Within Hartree-Fock+SOC, RhLiF4 [Cmmm, no. 65] (uniaxially strained by -1.2% along [010]) is found to have a lowest zone-center optical phonon frequency (negative if imaginary) of 85.08 cm⁻¹.
Within DFT (r2SCAN), ZnSc4P4S [R3m] is found to have a lowest zone-center optical phonon frequency (negative if imaginary) of 29.10 cm⁻¹.
Within hybrid DFT (HSE06), Pt3Hf2 [I4/mmm, no. 139] is found to have a lowest zone-center optical phonon frequency (negative if imaginary) of 73.10 cm⁻¹.
Within DFT (PBEsol), BiNa2K [Fm-3m, no. 225] is found to have a lowest zone-center optical phonon frequency (negative if imaginary) of 81.39 cm⁻¹.